Relaxed structures from a DFT study of these cases:
- a C dangling bond (backed by three Si, a C adatom over a second-layer C) with B in place of the C near the interface of SiO2 on the polar faces of 4H-SiC
- a C dangling bond (backed by three Si, a C adatom over a second-layer C) near the interface of SiO2 on the polar faces of 4H-SiC

They can include metastable forms and reference structures, such as a clean host or a free molecule. Learned potentials proposed many of the starting structures, and made any amorphous part.

A periodic cell (BC90H7O63Si120, charge +2), relaxed in r2SCAN:
281
Lattice="11.0972 0 0 -0.4268 11.089 0 -0.8096 0.6209 25.9901" pbc="T T T"
C 4.059 4.635 0.504
C 4.929 1.634 0.644
C 3.169 7.625 0.625
C 7.957 1.04 0.734
C 0.969 5.301 0.724
C 6.156 6.863 0.699
C 8.273 9.027 0.7
C 10.847 0.111 0.76
C 1.883 2.382 0.756
C 10.009 3.051 0.782
C 7.03 3.889 0.777
C 9.181 6.066 0.812
C 0.18 8.289 0.801
C 5.301 9.815 0.781
C 2.315 10.559 0.753
Si 3.623 2.899 1.225
Si 2.751 5.853 1.162
Si 6.592 2.175 1.341
Si 5.736 5.13 1.288
Si 7.851 7.32 1.346
Si 4.875 8.084 1.326
Si 1.893 8.818 1.333
Si 7.03 10.32 1.263
Si 1.455 0.661 1.369
Si 0.601 3.579 1.375
Si 8.734 4.317 1.385
Si -0.228 6.585 1.428
Si 9.979 9.499 1.37
Si 4.03 11.042 1.353
Si 9.63 1.364 1.488
C 2.747 5.843 3.127
C 6.591 2.151 3.236
C 3.616 2.899 3.162
C 5.726 5.111 3.196
C 7.872 7.318 3.235
C 4.876 8.07 3.217
C 1.901 8.804 3.229
C 7.03 10.311 3.193
C 4.032 11.036 3.239
C 1.463 0.668 3.256
C 9.597 1.389 3.33
C 0.613 3.609 3.261
C 8.731 4.356 3.265
C -0.226 6.571 3.289
C 9.995 9.521 3.259
Si 3.18 1.178 3.843
Si 5.306 3.387 3.834
Si 2.334 4.125 3.811
Si 7.434 5.594 3.849
Si 4.446 6.339 3.816
Si 1.491 7.072 3.842
Si 6.589 8.57 3.829
Si 6.168 0.43 3.853
Si 0.205 1.896 3.911
Si 8.294 2.633 3.885
Si 10.44 4.844 3.885
Si 9.577 7.804 3.881
Si 3.603 9.306 3.852
Si 0.614 10.026 3.868
Si 8.722 10.752 3.891
C 5.309 3.381 5.747
C 2.333 4.125 5.736
C 4.452 6.34 5.733
C 6.589 8.563 5.741
C 6.166 0.421 5.759
C 3.178 1.172 5.755
C 0.195 1.898 5.797
C 8.293 2.635 5.778
C 10.436 4.85 5.777
C 7.439 5.595 5.754
C 1.484 7.073 5.75
C 9.579 7.809 5.775
C 3.604 9.302 5.755
C 0.616 10.03 5.772
C 8.72 10.76 5.784
Si 1.476 0.667 6.388
Si 9.575 1.401 6.385
Si 6.582 2.144 6.377
Si 3.605 2.892 6.366
Si 0.629 3.627 6.378
Si 8.723 4.362 6.372
Si 5.729 5.107 6.36
Si 2.757 5.845 6.366
Si -0.227 6.579 6.369
Si 7.864 7.325 6.362
Si 4.881 8.067 6.358
Si 1.903 8.799 6.373
Si 10.005 9.535 6.388
Si 7.011 10.278 6.386
Si 4.031 11.025 6.373
C 1.471 0.67 8.292
C 9.572 1.404 8.278
C 6.58 2.139 8.284
C 3.605 2.887 8.275
C 0.626 3.626 8.281
C 8.727 4.362 8.269
C 5.73 5.107 8.267
C 2.754 5.845 8.274
C -0.229 6.583 8.268
C 7.863 7.328 8.258
C 4.881 8.067 8.264
C 1.902 8.8 8.275
C 10.003 9.542 8.285
C 7.01 10.28 8.288
C 4.028 11.021 8.28
Si 7.87 0.914 8.908
Si 4.87 1.651 8.914
Si 1.906 2.396 8.899
Si 10.013 3.121 8.879
Si 7.012 3.867 8.867
Si 4.024 4.608 8.893
Si 1.051 5.351 8.89
Si 9.149 6.1 8.856
Si 6.157 6.838 8.88
Si 3.183 7.57 8.9
Si 0.193 8.312 8.882
Si 8.291 9.048 8.898
Si 5.302 9.788 8.908
Si 2.326 10.525 8.902
Si -0.672 11.271 8.904
C 9.149 6.099 10.748
C 7.873 0.915 10.827
C 4.862 1.65 10.848
C 1.91 2.397 10.825
C 10.019 3.117 10.79
C 7.014 3.86 10.767
C 4.022 4.607 10.809
C 1.05 5.348 10.814
C 6.155 6.839 10.786
C 3.184 7.573 10.819
C 0.191 8.318 10.784
C 8.288 9.045 10.806
C 5.3 9.791 10.823
C 2.318 10.528 10.801
C -0.679 11.281 10.812
Si 8.731 4.365 11.299
Si -0.244 6.596 11.34
Si 1.464 0.666 11.41
Si 6.585 2.139 11.408
Si 0.626 3.61 11.392
Si 5.744 5.107 11.355
Si 2.762 5.853 11.438
Si 7.86 7.312 11.396
Si 1.896 8.809 11.414
Si 10.001 9.548 11.398
Si 7.008 10.276 11.438
Si 9.57 1.414 11.467
Si 3.599 2.9 11.465
Si 4.89 8.073 11.453
Si 4.009 10.997 11.468
C 8.759 4.365 13.178
C 5.754 5.087 13.22
C 1.461 0.679 13.272
C 6.564 2.133 13.308
C -0.247 6.588 13.278
C 7.868 7.297 13.301
C 1.876 8.814 13.294
C 10.006 9.548 13.274
C 7.006 10.283 13.335
C 0.619 3.601 13.379
C 2.775 5.869 13.36
C 4.906 8.067 13.402
C 3.999 10.977 13.401
C 9.562 1.429 13.47
C 3.573 2.918 13.509
Si 10.437 4.859 13.55
Si 5.327 3.395 13.824
Si 7.485 5.548 13.894
Si 4.528 6.322 13.896
Si 1.453 7.111 13.908
Si 9.572 7.824 13.862
Si 0.606 10.045 13.901
Si 6.136 0.403 13.958
Si 3.147 1.126 13.984
Si 0.213 1.854 14.015
Si 8.246 2.724 13.967
Si 6.635 8.553 13.984
Si 3.546 9.222 14.043
Si 8.715 10.748 13.954
Si 2.265 4.211 14.052
B 7.295 4.012 15.32
H 1.246 7.161 15.351
O 4.833 6.18 15.52
O 9.517 7.915 15.491
O 0.652 10.216 15.543
O 6.067 0.475 15.57
O 2.952 1.013 15.611
O 5.92 3.741 15.638
O 1.904 4.492 15.64
O 6.971 8.561 15.613
O 8.729 10.495 15.581
O 0.441 1.676 15.666
O 3.322 8.929 15.656
Si 8.473 8.989 16.162
Si 1.525 0.538 16.252
Si 5.222 5.04 16.577
Si 2.404 5.094 17.075
O 2.518 6.705 17.075
Si 3.091 8.234 17.128
Si 6.232 0.73 17.151
H 10.432 1.809 17.152
O 3.894 4.432 17.212
O 7.464 1.763 17.312
O 4.9 1.466 17.719
O 6.232 5.411 17.743
O 8.756 8.948 17.719
O 4.559 8.16 17.781
O 6.08 10.382 17.846
O 1.227 11.487 17.841
O 10.025 1.547 17.987
O 2.086 9.078 18.069
O 1.56 4.559 18.329
Si 8.604 2.162 18.398
O 8.677 3.798 18.439
Si 5.585 9.053 18.649
O 8.945 6.474 18.686
Si 8.397 7.977 18.964
Si 1.48 10.304 18.96
Si 4.581 2.203 19.137
O 6.784 8.054 19.059
O 3.028 2.602 19.276
O 5.513 3.488 19.358
Si 5.895 5.049 19.351
Si 8.723 5.065 19.466
Si 1.913 3.689 19.678
O 0.065 9.995 19.652
O 8.144 1.489 19.789
H 4.822 5.903 19.85
O 4.849 9.543 19.978
O 0.564 2.969 20.198
O 7.266 5.213 20.175
O 2.518 10.668 20.165
O 5.006 1.145 20.264
O 9.059 8.567 20.292
O 9.845 4.827 20.584
Si 4.069 10.76 20.679
Si -1.004 9.686 20.832
O 2.452 4.66 20.88
Si 8.667 1.169 21.288
Si -0.486 3.58 21.293
O 9.24 10.982 21.284
O 9.544 2.466 21.727
O 1.052 6.705 21.747
O -0.226 9.034 22.088
O 7.351 0.938 22.215
Si 1.66 5.261 22.179
O 4.528 10.673 22.223
O 0.425 4.219 22.486
Si 0.197 7.638 22.764
Si 5.626 11.528 23.08
O 9.967 6.791 23.197
O 2.538 5.526 23.508
O 5.218 1.577 23.83
O 8.83 4.462 24.096
O 1.144 7.911 24.052
O 4.101 3.703 24.219
O 9.76 2.033 24.314
O 5.086 5.989 24.313
O 3.938 8.182 24.267
O 6.68 8.246 24.277
O 2.386 10.115 24.329
O 8.708 10.376 24.329
O 6.16 10.654 24.313
O -0.004 11.239 24.329
O 2.618 1.584 24.363
Si 9.588 5.878 24.471
Si 3.682 5.18 24.607
Si 4.07 2.208 24.748
Si 5.324 7.513 24.818
Si 2.443 8.561 24.764
Si 7.318 9.669 24.835
Si 1.497 11.319 24.897
Si 9.63 11.627 24.883
Si 8.793 3.124 25.042
O 7.441 2.14 25.326
O -0.095 5.663 25.285
O 8.548 6.767 25.354
H 0.991 3.015 25.65
H 6.253 4.499 25.672
H -0.651 8.862 25.695
H 4.459 10.445 25.678

A periodic cell (BC90H7O63Si120, charge +2), relaxed in r2SCAN:
281
Lattice="11.0972 0 0 -0.4268 11.089 0 -0.8096 0.6209 25.9901" pbc="T T T"
C 4.057 4.634 0.506
C 4.928 1.633 0.647
C 3.167 7.623 0.627
C 7.956 1.039 0.737
C 0.968 5.3 0.727
C 6.155 6.861 0.701
C 8.272 9.026 0.702
C 10.846 0.111 0.761
C 1.881 2.381 0.759
C 10.008 3.049 0.785
C 7.029 3.888 0.779
C 9.18 6.065 0.815
C 0.179 8.287 0.804
C 5.3 9.814 0.783
C 2.313 10.558 0.756
Si 3.622 2.898 1.226
Si 2.75 5.852 1.163
Si 6.591 2.174 1.342
Si 5.734 5.129 1.288
Si 7.85 7.319 1.346
Si 4.874 8.082 1.327
Si 1.892 8.816 1.335
Si 7.03 10.319 1.264
Si 1.454 0.66 1.37
Si 0.6 3.578 1.376
Si 8.734 4.315 1.386
Si -0.229 6.583 1.431
Si 9.978 9.498 1.37
Si 4.029 11.041 1.353
Si 9.629 1.363 1.489
C 2.746 5.841 3.131
C 6.59 2.151 3.239
C 3.615 2.898 3.165
C 5.725 5.11 3.199
C 7.872 7.316 3.238
C 4.875 8.069 3.22
C 1.901 8.802 3.232
C 7.03 10.309 3.196
C 4.031 11.034 3.241
C 1.463 0.668 3.259
C 9.597 1.388 3.333
C 0.613 3.608 3.265
C 8.731 4.355 3.268
C -0.226 6.569 3.293
C 9.995 9.519 3.261
Si 3.18 1.177 3.844
Si 5.305 3.386 3.835
Si 2.334 4.124 3.815
Si 4.445 6.337 3.818
Si 1.491 7.069 3.846
Si 6.59 8.567 3.831
Si 6.167 0.429 3.853
Si 0.205 1.895 3.913
Si 8.294 2.632 3.885
Si 10.44 4.842 3.889
Si 7.434 5.592 3.851
Si 9.577 7.801 3.882
Si 3.603 9.304 3.854
Si 0.615 10.025 3.868
Si 8.723 10.751 3.891
C 5.308 3.38 5.75
C 2.332 4.123 5.742
C 4.451 6.338 5.737
C 6.59 8.56 5.745
C 6.167 0.42 5.759
C 3.18 1.171 5.757
C 0.196 1.897 5.8
C 8.293 2.633 5.782
C 10.435 4.847 5.783
C 7.439 5.593 5.759
C 1.484 7.07 5.757
C 9.58 7.805 5.778
C 3.604 9.301 5.758
C 0.619 10.029 5.772
C 8.722 10.759 5.786
Si 1.479 0.667 6.388
Si 9.577 1.401 6.385
Si 6.581 2.143 6.375
Si 3.605 2.891 6.372
Si 0.629 3.625 6.383
Si 8.723 4.361 6.375
Si 5.728 5.106 6.362
Si 2.756 5.842 6.373
Si -0.227 6.575 6.376
Si 7.866 7.321 6.366
Si 4.88 8.064 6.36
Si 1.904 8.797 6.376
Si 10.008 9.532 6.384
Si 7.011 10.277 6.381
Si 4.032 11.024 6.373
C 1.478 0.671 8.291
C 9.576 1.406 8.284
C 6.579 2.14 8.285
C 3.605 2.886 8.284
C 0.627 3.626 8.288
C 8.725 4.358 8.277
C 5.729 5.105 8.271
C 2.754 5.841 8.283
C -0.229 6.576 8.279
C 7.867 7.323 8.269
C 4.881 8.064 8.266
C 1.903 8.796 8.278
C 10.009 9.538 8.279
C 7.009 10.279 8.283
C 4.03 11.02 8.283
Si 7.868 0.913 8.894
Si 4.869 1.651 8.915
Si 1.906 2.398 8.914
Si 10.018 3.128 8.885
Si 7.008 3.868 8.87
Si 4.025 4.607 8.906
Si 1.053 5.346 8.909
Si 9.151 6.089 8.869
Si 6.154 6.836 8.883
Si 3.183 7.567 8.906
Si 0.196 8.305 8.889
Si 8.296 9.051 8.887
Si 5.302 9.784 8.907
Si 2.328 10.521 8.902
Si -0.661 11.265 8.886
C 7.872 0.917 10.819
C 1.907 2.405 10.833
C 10.018 3.126 10.811
C 7.011 3.861 10.776
C 4.027 4.607 10.824
C 1.054 5.342 10.828
C 9.149 6.091 10.784
C 6.153 6.838 10.787
C 3.186 7.57 10.823
C 0.192 8.302 10.784
C 8.297 9.059 10.785
C 5.303 9.787 10.822
C 2.323 10.524 10.8
C -0.657 11.268 10.793
C 4.859 1.646 10.86
Si 8.72 4.362 11.315
Si 1.48 0.673 11.408
Si 9.597 1.395 11.383
Si 6.573 2.141 11.383
Si 5.739 5.11 11.373
Si -0.232 6.58 11.388
Si 7.858 7.336 11.369
Si 1.895 8.804 11.415
Si 10.013 9.537 11.387
Si 7.009 10.273 11.427
Si 3.596 2.904 11.499
Si 0.628 3.622 11.452
Si 2.763 5.852 11.454
Si 4.887 8.069 11.461
Si 4.011 10.989 11.473
C 5.741 5.1 13.249
C 7.874 7.349 13.243
C 1.479 0.677 13.268
C 8.722 4.342 13.257
C -0.244 6.577 13.275
C 1.879 8.813 13.294
C 10.021 9.545 13.259
C 7.01 10.291 13.321
C 9.614 1.389 13.424
C 6.566 2.135 13.351
C 0.631 3.6 13.405
C 2.771 5.869 13.37
C 4.904 8.069 13.411
C 4.004 10.974 13.4
C 3.604 2.917 13.482
Si 8.283 2.569 13.613
Si 7.388 5.672 13.824
Si -0.594 4.875 13.911
Si 4.506 6.331 13.943
Si 1.446 7.111 13.915
Si 9.593 7.822 13.854
Si 0.618 10.046 13.899
Si 8.726 10.715 13.934
Si 6.133 0.382 13.973
Si 3.164 1.14 13.983
Si 0.261 1.862 14.015
Si 5.345 3.428 13.979
Si 6.631 8.568 13.974
Si 2.298 4.196 14.07
Si 3.543 9.223 14.051
B 8.823 4.912 14.852
H 1.249 7.159 15.359
O 9.522 7.939 15.476
O 0.657 10.215 15.54
O 6.052 0.458 15.575
O 2.954 1.018 15.606
O 5.617 3.656 15.584
O 4.813 6.166 15.55
O 6.98 8.569 15.593
O 8.733 10.506 15.559
O 0.436 1.661 15.66
O 1.967 4.489 15.662
O 3.314 8.938 15.656
Si 8.478 9.001 16.156
Si 1.532 0.534 16.254
Si 5.213 4.925 16.539
Si 2.405 5.124 17.116
O 2.467 6.738 17.084
Si 3.083 8.245 17.135
Si 6.242 0.749 17.154
H 10.476 1.84 17.209
O 7.487 1.774 17.272
O 3.885 4.524 17.354
O 4.911 1.463 17.744
O 6.277 5.312 17.67
O 8.762 8.961 17.709
O 4.554 8.184 17.776
O 6.102 10.394 17.837
O 1.225 11.499 17.843
O 10.023 1.513 17.994
O 2.084 9.102 18.069
O 1.515 4.572 18.336
Si 8.609 2.162 18.388
O 8.73 3.787 18.45
Si 5.592 9.068 18.638
O 8.967 6.486 18.672
Si 8.401 7.98 18.952
O 6.787 8.059 19.035
Si 1.477 10.317 18.968
Si 4.574 2.217 19.153
O 3.014 2.609 19.27
Si 5.909 5.044 19.277
O 5.514 3.486 19.392
Si 8.734 5.073 19.449
Si 1.898 3.696 19.674
O 0.059 10.01 19.653
O 8.123 1.478 19.77
H 4.85 5.929 19.751
O 4.862 9.567 19.968
O 7.269 5.225 20.127
O 0.552 2.972 20.202
O 2.513 10.665 20.176
O 4.979 1.162 20.293
O 9.05 8.58 20.282
O 9.841 4.852 20.591
Si 4.066 10.766 20.683
Si 10.084 9.696 20.828
O 2.441 4.661 20.882
Si 8.652 1.177 21.272
Si -0.502 3.593 21.287
O 9.233 10.993 21.283
O 9.518 2.481 21.711
O 1.049 6.71 21.752
O -0.238 9.039 22.086
O 7.342 0.939 22.21
Si 1.649 5.26 22.178
O 4.526 10.661 22.228
O 0.41 4.223 22.488
Si 0.19 7.644 22.762
Si 5.622 11.524 23.076
O 9.963 6.798 23.202
O 2.528 5.521 23.512
O 5.213 1.569 23.833
O 8.827 4.464 24.101
O 1.137 7.92 24.053
O 4.103 3.702 24.224
O 9.758 2.033 24.313
O 5.082 5.988 24.315
O 3.935 8.181 24.27
O 6.678 8.245 24.28
O 2.389 10.118 24.335
O 8.709 10.372 24.332
O 6.161 10.656 24.314
O -0.004 11.238 24.331
O 2.613 1.588 24.369
Si 9.587 5.88 24.471
Si 3.677 5.179 24.604
Si 4.068 2.206 24.748
Si 5.321 7.513 24.818
Si 2.44 8.562 24.763
Si 7.316 9.668 24.834
Si 1.496 11.319 24.899
Si 9.628 11.626 24.881
Si 8.792 3.123 25.042
O 7.44 2.14 25.329
O -0.097 5.663 25.288
O 8.549 6.768 25.359
H 0.99 3.015 25.653
H 6.251 4.498 25.674
H -0.652 8.859 25.698
H 4.459 10.444 25.68

A periodic cell (BC90H7O63Si120, charge +2), relaxed in r2SCAN:
281
Lattice="11.0972 0 0 -0.4268 11.089 0 -0.8096 0.6209 25.9901" pbc="T T T"
C 4.055 4.635 0.497
C 4.928 1.635 0.639
C 3.169 7.627 0.616
C 7.961 1.043 0.718
C 1.882 2.385 0.75
C 0.961 5.295 0.705
C 6.159 6.861 0.691
C 8.276 9.028 0.691
C 2.316 10.563 0.746
C 10.849 0.112 0.752
C 10.008 3.048 0.773
C 7.026 3.887 0.768
C 9.188 6.059 0.789
C 0.184 8.29 0.792
C 5.301 9.816 0.772
Si 3.621 2.903 1.225
Si 2.753 5.863 1.163
Si 6.584 2.176 1.34
Si 5.73 5.133 1.286
Si 7.845 7.334 1.346
Si 4.873 8.088 1.323
Si 1.897 8.825 1.332
Si 7.026 10.324 1.26
Si 1.454 0.663 1.368
Si 0.594 3.576 1.378
Si 8.73 4.313 1.382
Si -0.228 6.601 1.435
Si 9.977 9.506 1.369
Si 4.028 11.046 1.351
Si 9.63 1.365 1.488
C 2.746 5.842 3.12
C 6.595 2.149 3.228
C 3.618 2.898 3.157
C 5.727 5.109 3.189
C 7.878 7.315 3.227
C 4.878 8.069 3.21
C 1.904 8.805 3.223
C 7.034 10.311 3.184
C 4.035 11.034 3.233
C 1.466 0.669 3.251
C 9.6 1.388 3.324
C 0.615 3.609 3.256
C 8.733 4.356 3.256
C -0.223 6.57 3.281
C 9.999 9.521 3.252
Si 3.182 1.179 3.849
Si 5.306 3.387 3.839
Si 2.336 4.126 3.818
Si 4.446 6.341 3.821
Si 1.496 7.076 3.85
Si 6.588 8.573 3.833
Si 6.167 0.43 3.858
Si 0.207 1.896 3.917
Si 8.295 2.633 3.889
Si 10.44 4.843 3.891
Si 7.434 5.593 3.855
Si 9.578 7.809 3.889
Si 3.604 9.309 3.859
Si 0.618 10.029 3.873
Si 8.723 10.755 3.896
C 5.312 3.379 5.741
C 2.337 4.122 5.733
C 7.442 5.594 5.749
C 4.454 6.338 5.728
C 1.489 7.071 5.746
C 6.593 8.562 5.734
C 6.171 0.419 5.752
C 3.183 1.171 5.751
C 0.199 1.897 5.793
C 8.296 2.633 5.772
C 10.439 4.848 5.772
C 9.584 7.806 5.77
C 3.608 9.301 5.753
C 0.622 10.029 5.767
C 8.725 10.758 5.779
Si 1.483 0.666 6.398
Si 9.581 1.4 6.395
Si 6.587 2.139 6.385
Si 3.611 2.889 6.382
Si 0.634 3.625 6.39
Si 8.727 4.359 6.383
Si 5.733 5.104 6.369
Si 2.76 5.84 6.38
Si -0.221 6.575 6.381
Si 7.868 7.322 6.372
Si 4.885 8.063 6.369
Si 1.908 8.796 6.385
Si 10.013 9.532 6.396
Si 7.016 10.277 6.394
Si 4.037 11.024 6.386
C 1.48 0.671 8.285
C 9.578 1.402 8.275
C 6.583 2.135 8.275
C 3.611 2.885 8.279
C 0.633 3.627 8.276
C 8.729 4.359 8.266
C 5.731 5.107 8.26
C 2.758 5.841 8.277
C -0.222 6.579 8.263
C 7.868 7.327 8.254
C 4.886 8.064 8.261
C 1.907 8.797 8.275
C 10.012 9.538 8.277
C 7.015 10.28 8.283
C 4.035 11.021 8.281
Si 7.874 0.915 8.92
Si 4.88 1.651 8.937
Si 1.91 2.397 8.922
Si 10.025 3.12 8.892
Si 7.009 3.859 8.877
Si 4.031 4.606 8.915
Si 1.055 5.346 8.915
Si 9.157 6.097 8.867
Si 6.162 6.834 8.893
Si 3.189 7.566 8.915
Si 0.199 8.302 8.899
Si 8.3 9.049 8.9
Si 5.309 9.784 8.92
Si 2.333 10.522 8.912
Si -0.659 11.267 8.907
C 9.154 6.097 10.739
C 7.878 0.92 10.827
C 1.91 2.406 10.825
C 10.03 3.115 10.784
C 7.001 3.854 10.754
C 4.034 4.607 10.818
C 1.055 5.345 10.824
C 6.163 6.836 10.786
C 3.193 7.569 10.82
C 0.196 8.3 10.787
C 8.3 9.054 10.789
C 5.309 9.786 10.822
C 2.328 10.523 10.798
C -0.661 11.274 10.792
C 4.875 1.649 10.861
Si 8.722 4.361 11.287
Si 1.476 0.674 11.412
Si 5.752 5.106 11.389
Si -0.246 6.571 11.394
Si 7.874 7.322 11.383
Si 1.899 8.804 11.421
Si 10.016 9.544 11.398
Si 7.017 10.28 11.442
Si 9.589 1.407 11.457
Si 6.593 2.146 11.455
Si 3.603 2.901 11.502
Si 0.622 3.619 11.454
Si 2.766 5.849 11.457
Si 4.897 8.068 11.47
Si 4.018 10.996 11.481
C 8.707 4.318 13.085
C 1.482 0.678 13.265
C 5.778 5.095 13.255
C -0.261 6.559 13.294
C 7.895 7.328 13.265
C 1.883 8.805 13.293
C 10.027 9.544 13.265
C 7.017 10.286 13.328
C 9.611 1.395 13.407
C 6.591 2.139 13.368
C 0.608 3.613 13.394
C 2.781 5.864 13.362
C 4.914 8.063 13.409
C 4.01 10.973 13.4
C 3.599 2.918 13.465
Si 7.486 5.608 13.827
Si 8.314 2.642 13.928
Si 10.405 4.851 13.887
Si 4.53 6.316 13.936
Si 1.444 7.096 13.907
Si 9.597 7.822 13.868
Si 0.622 10.049 13.897
Si 8.738 10.74 13.935
Si 6.145 0.404 13.975
Si 3.166 1.145 13.974
Si 0.236 1.861 14.006
Si 5.357 3.413 13.976
Si 6.646 8.559 13.976
Si 3.552 9.22 14.048
Si 2.282 4.193 14.055
B 8.688 4.366 14.798
H 1.253 7.154 15.351
O 9.53 7.945 15.49
O 0.669 10.219 15.538
O 6.046 0.423 15.584
O 2.959 1.026 15.599
O 5.536 3.635 15.594
O 4.796 6.164 15.552
O 6.983 8.567 15.599
O 8.736 10.511 15.563
O 0.439 1.667 15.655
O 1.978 4.485 15.655
O 3.318 8.933 15.655
Si 1.534 0.547 16.241
Si 8.48 9.008 16.155
Si 5.194 4.919 16.535
H 10.414 1.806 17.125
Si 2.393 5.125 17.108
O 2.436 6.741 17.087
Si 3.073 8.239 17.128
Si 6.214 0.733 17.156
O 7.442 1.766 17.302
O 3.874 4.551 17.389
O 4.876 1.441 17.746
O 6.268 5.3 17.664
O 8.747 8.968 17.716
O 4.537 8.164 17.788
O 1.226 11.508 17.835
O 6.073 10.386 17.86
O 10.006 1.522 17.954
O 2.081 9.106 18.065
O 1.498 4.566 18.329
Si 8.596 2.163 18.368
O 8.718 3.785 18.465
Si 5.573 9.052 18.644
O 8.957 6.49 18.684
Si 1.472 10.324 18.95
Si 8.387 7.984 18.95
Si 4.561 2.208 19.147
O 6.775 8.054 19.05
O 3 2.599 19.282
Si 5.892 5.035 19.264
O 5.501 3.475 19.395
Si 8.712 5.074 19.448
O 0.052 10.019 19.642
Si 1.884 3.691 19.659
H 4.836 5.918 19.748
O 8.143 1.478 19.768
O 4.842 9.544 19.983
O 7.247 5.223 20.128
O 0.536 2.976 20.206
O 2.498 10.666 20.174
O 4.973 1.155 20.294
O 9.041 8.588 20.285
O 9.817 4.86 20.603
Si 4.053 10.759 20.671
Si 10.079 9.704 20.811
O 2.428 4.654 20.877
Si 8.657 1.181 21.264
Si -0.519 3.6 21.28
O 9.239 10.998 21.3
O 9.512 2.485 21.731
O 1.054 6.715 21.746
O -0.235 9.049 22.076
O 7.345 0.938 22.209
Si 1.64 5.257 22.163
O 4.511 10.663 22.226
O 0.392 4.236 22.491
Si 0.193 7.657 22.739
Si 5.618 11.521 23.054
O 9.963 6.81 23.19
O 2.517 5.516 23.508
O 5.221 1.562 23.84
O 1.134 7.928 24.043
O 8.822 4.468 24.098
O 4.114 3.704 24.221
O 9.76 2.033 24.313
O 5.08 5.989 24.309
O 3.939 8.185 24.263
O 6.69 8.234 24.281
O 2.397 10.124 24.331
O 8.712 10.37 24.328
O 6.157 10.647 24.298
O -0.001 11.236 24.325
O 2.612 1.596 24.364
Si 9.586 5.882 24.441
Si 3.673 5.18 24.587
Si 4.072 2.206 24.735
Si 2.44 8.565 24.745
Si 5.322 7.513 24.804
Si 7.315 9.671 24.818
Si 1.499 11.324 24.886
Si 9.632 11.624 24.868
Si 8.793 3.123 25.03
O 7.439 2.138 25.323
O -0.105 5.693 25.286
O 8.563 6.773 25.356
H 0.99 3.019 25.644
H 6.248 4.494 25.663
H -0.646 8.861 25.687
H 4.462 10.447 25.668
